Simulation summary

ScAl in Pm-3m, No. 221, Pt impurity, rich limits from the elemental reference phases or the onset of spontaneous vacancy formation, neglecting secondary compound phases by PBEsol on r2SCAN geometries (remark: the same calculation in r2SCAN missed its lab check; may not be converged with the cell's size; this route is in doubt) → equilibrium activation energy of diffusion by Sc vacancies, from its most stable site (Sc-rich) 3.79 eV, equilibrium activation energy of diffusion by Sc vacancies, from its most stable site (Al-rich) 1.35 eV